Calculations on HfTi2Cu [P4/mmm] with DFT (PBEsol) yield an elastic stiffness constant C13 of 108.7 GPa, an elastic stiffness constant C33 of 152.9 GPa, an elastic stiffness constant C44 of 75.66 GPa, a Hill-averaged Poisson ratio of 0.313, a longitudinal sound speed in the polycrystalline material of 4.798 km/s and an isotropic aggregate VS of 2.501 km/s.